Compound; Space group; Functional; Absolute value of eQV_zz/h at the oxygen nucleus [MHz]; Maximum oxygen nuclear quadrupole resonance (NQR) frequency [MHz]; Electric field gradient Vzz at N [×10²¹ V/m²]; η of the EFG at N; Absolute value of eQV_zz/h at the nitrogen nucleus [MHz]; Maximum nitrogen nuclear quadrupole resonance (NQR) frequency [MHz]
baddeleyite-type NbON; P21/c; DFT (r2SCAN); 1.73; 0.461; 1.15; 0.43; 0.569; 0.489